First-principles data

## α-quartz SiO₂, Hᵢ-C_O associate, charge -1, C1 symmetry, local vibrational mode: the 2nd highest of 2, a bend or wag of H across its bond to C, in a phonon gap
r2SCAN results
remark: its lab check passed, but had no case like this
harmonic isotopic shift Δν relative to ¹²C on ¹³C labeling of the defect's C atom: -1.3 cm^-1